Calculated properties

LiCaCl3 in R-3c was studied in HSE06 hybrid DFT, where its calculated bandgap equals 7.00 eV.

K2TlAsOS2 in Cm was studied in r2SCAN meta-GGA, where its calculated min. direct gap equals 2.67 eV.